DFT results

Ta(110)-supported Bi2 cluster, energetically best arrangement flat on the substrate | r²SCAN+rVV10 | r_min(Bi-Bi) within the cluster: 3.20 Å | shortest adsorbate–Ta(surface) distance: 2.86 Å | net Bader charge of the cluster: -0.83 e | cluster-projected net spin moment, Hirshfeld scheme: 0.0 Bohr magnetons | adhesion energy of the cluster to the support, without cluster relaxation energy (positive = attractive): 6.99 eV